## TiCo4Cu (F-43m), substitutional platinum impurity at the copper site, on 1 of 4 sublattice sites
DFT-r2SCAN results
remark: doubtful
DOS within ~0.4 eV of EF: 0.921 states/eV per atom
spin polarization near the Fermi level: -57.00 %
net μ_spin per cell: 22.06 μB
maximum site-projected spin moment: 1.670 μB

## LuSeH (P-6m2)
DFT-PBEsol results
computed band gap Eg: 1.1 eV

## Al2Si2O7 (C2/m), (010) surface plane, t_film = 12.2 Å
WC results
ionization potential (IP): 7.4 eV

## Zr2C (P-3m1), Ti substituting for Zr, 25% Ti
rSCAN results
DOS within ~0.4 eV of EF: 0.769 states/eV per atom

## Zr10In3Bi3 (P-62m), neutral nitrogen at an interstitial site, 32-atom supercell, referenced to the pure elements
DFT-PBEsol results
formation enthalpy: -4.1 eV

## CsRb4I5 (R-3m), (11-20) surface plane, t_film = 7.8 Å
DFT-HSE06 results
computed Eg (direct): 4.126 eV

## In2NP (P3m1), S substituting for P (site 1 of 2), 1 in 8
DFT (LDA) results
computed energy gap between occupied and unoccupied states: 0.000 eV

## Mn2Al3Si2 (Cm), (010) surface plane, t_film = 7.5 Å
DFT-PBEsol results
work function φ: 4.3 eV

## TiGeO4 (P21/c)
DFT-HSE06 results
computed Eg (direct): 3.146 eV

## TaPtSi (Pnma)
AM05 results
computed band gap Eg: 0.0 eV

## Mn2Hg5 (P4/mbm)
DFT (LDA) results
computed band gap Eg: 0.0 eV

## MgScNi, (001) film, about 8 Å thick (on the ordered crystal's own axes), with In for the outermost Mg
MS-PBEl results
work function φ: 3.6 eV

## SrAl2P2 (P63/mmc), neutral aluminum interstitial, 40-atom supercell
DFT-r2SCAN results
largest displacement of a host atom: 0.088 Å

## La2BiS (R-3m), (10-10) surface plane, t_film = 7.6 Å
r2SCAN+SOC results
work function φ: 2.8 eV

## monoclinic Cu2SiS3 (Cc), Ga substituting for Si, 1 in 6
DFT-r2SCAN results
substitutional energy: -0.3 eV

## HfNi12Al3 (P4/mmm), substitutional silver impurity at the nickel site (site 3 of 5), 8.33% Ag substitution
MS-B86bl results
DOS within ~0.4 eV of EF: 0.549 states/eV per atom
spin polarization near the Fermi level: -27.93 %
net μ_spin per cell: 1.604 μB
maximum site-projected spin moment: 0.344 μB

## Ti4Ni7AgAl4 (P-43m)
r2SCAN+rVV10 results
ΔEf: -0.5 eV per atom

## MgPt8 (I4/mmm), substitutional silver impurity at the platinum site (next to 1 Mg and 11 Pt), on 1 of 24 sublattice sites
r2SCAN+rVV10 results
remark: doubtful: it includes the strain energy of another functional's geometry
substitutional energy: 0.5 eV

## Hg6Zn3Cd3Se4Te8 (C2)
Stillinger-Weber (force field) results
B0: 49 GPa

## BaZnIn4 (P21/m), Eu substituting for Ba, 1 in 4
SevenNet-0 (machine-learned potential) results
substitutional energy: 0.1 eV

## Rb2MgCl2I2 (I4/mmm), (100) surface plane, t_film = 12.7 Å
mBEEF results
conduction band minimum below the vacuum level: 1.9 eV

## Ru2CoCuAl4 (P4mm)
PET-OMat-S (machine-learned potential) results
B0: 161 GPa

## V2MnBr6 (C2/m), neutral antisite manganese on the vanadium sublattice, 27-atom supercell, referenced to the pure elements
DFT-HSE06 results
remark: not the ground state; doubtful: it includes the strain energy of another functional's geometry
formation enthalpy: 0.7 eV

## Rb2PtTe2 (Immm), (100) surface plane, t_film = 10.0 Å
DFT (LDA) results
remark: doubtful: it includes the strain energy of another functional's geometry
surface energy: 0.8 J m-2

## BaBF5 (Pmn21), (100) surface plane, t_film = 7.4 Å
PBEsol+D3 results
conduction band minimum below the vacuum level: 0.9 eV

## V6MoFe (Pm-3), neutral V-on-Fe antisite, 32-atom cell, from the pure elements
SCAN+rVV10 results
remark: doubtful: it includes the strain energy of another functional's geometry
formation enthalpy: 0.4 eV

## Sn4Ge4SSe7 (Pm), neutral S-on-Se antisite (site 5 of 5), 32-atom cell, from the pure elements
DFT (LDA) results
formation enthalpy: -0.2 eV

## YB4 (P4/mbm), substitutional bismuth impurity at the yttrium site, on 1 of 8 sublattice sites
DFT-HSE06 results
DOS within ~0.4 eV of EF: 0.089 states/eV per atom

## HfMnIr2 (Fm-3m), (110) surface plane, t_film = 6.7 Å
PET-OMat-S (machine-learned potential) results
surface energy: 1.8 J m-2

## GeSeTe (C2/m), isolated sheet, 1-layer-thick film
r2SCAN+D3(BJ) results
mean distance to the closest neighbouring atom: 2.474 Å
vertical height h between the lowest and highest atoms: 5.704 Å
a: 3.570 Å
lattice parameter b: 6.497 Å

## YScPd2Ga2 (P-3m1), (11-20) surface, 8.8 Å film
WC results
DOS within ~0.2 eV of EF: 0.835 states/eV per atom

## CoMg8 (P-62m)
r2SCAN-L results
remark: doubtful: it includes the strain energy of another functional's geometry
ΔEf: 0.1 eV per atom